Calculated properties

InAgTi2 (space group P4mm)
functional: PET-OMat-S (machine-learned potential)
wavenumber of the lowest-lying optical phonon at the Brillouin zone centre (negative if imaginary): 110.3 cm^-1

MoTe2, sheet, -0.5% biaxial strain in its plane
functional: LDA
wavenumber of the lowest-lying optical phonon at the Brillouin zone centre (negative if imaginary): 120.2 cm^-1

Ru3Sb (space group Pmmn)
functional: MACE-MPA-0 (machine-learned potential)
wavenumber of the lowest-lying optical phonon at the Brillouin zone centre (negative if imaginary): 35.47 cm^-1

Pb2AlPS6 (space group Fm-3m)
functional: PET-MAD-S 1.6 (machine-learned potential)
wavenumber of the lowest-lying optical phonon at the Brillouin zone centre (negative if imaginary): -165.3 cm^-1

PbAgAs (space group P4_2/mmc), at 3 GPa
functional: SevenNet-l3i5 (machine-learned potential)
wavenumber of the lowest-lying optical phonon at the Brillouin zone centre (negative if imaginary): -50.36 cm^-1

Al4TeSSe2, two-dimensional (2D) nanosheet
functional: MACE-MPA-0 (machine-learned potential)
wavenumber of the lowest-lying optical phonon at the Brillouin zone centre (negative if imaginary): 57.20 cm^-1

matlockite-type BaFCl (space group P4/nmm)
functional: AM05
wavenumber of the lowest-lying optical phonon at the Brillouin zone centre (negative if imaginary): 81.50 cm^-1

fluorite-type CoSi2 (space group Fm-3m), +3% shear strain between [001] and [110]
functional: LDA
wavenumber of the lowest-lying optical phonon at the Brillouin zone centre (negative if imaginary): 334.8 cm^-1

Cd2SSe (space group P3m1), at 0.5 GPa
functional: SevenNet-l3i5 (machine-learned potential)
wavenumber of the lowest-lying optical phonon at the Brillouin zone centre (negative if imaginary): 37.73 cm^-1

TiF2Br2 (space group Cmmm), +1.6% biaxial strain in the (010) plane, other dimensions held
functional: MACE-MPA-0+D3(BJ) (machine-learned potential)
wavenumber of the lowest-lying optical phonon at the Brillouin zone centre (negative if imaginary): -29.08 cm^-1

calcium selenate (space group I4_1/a), on the lattice of CaMoO4
functional: GGA-PBEsol
wavenumber of the lowest-lying optical phonon at the Brillouin zone centre (negative if imaginary): 144.0 cm^-1

AlTlO2 (space group Fd-3m)
functional: GGA-PBEsol
wavenumber of the lowest-lying optical phonon at the Brillouin zone centre (negative if imaginary): -181.7 cm^-1
⟨ε∞⟩: 5.415
n_avg (long-wavelength limit, mean over directions): 2.327
birefringence (ne − no): 0.000

HfRuN2 (space group P-6m2)
functional: PET-OMat-S (machine-learned potential)
wavenumber of the lowest-lying optical phonon at the Brillouin zone centre (negative if imaginary): -394.7 cm^-1

chalcopyrite CdSnP2 (space group I-42d)
functional: GGA-PBEsol
wavenumber of the lowest-lying optical phonon at the Brillouin zone centre (negative if imaginary): 56.20 cm^-1

VZr3N (space group Cmcm)
functional: PET-OMat-S (machine-learned potential)
wavenumber of the lowest-lying optical phonon at the Brillouin zone centre (negative if imaginary): 85.74 cm^-1

Sc6InN7 (space group Immm)
functional: PET-MAD-S 1.6 (machine-learned potential)
wavenumber of the lowest-lying optical phonon at the Brillouin zone centre (negative if imaginary): 111.6 cm^-1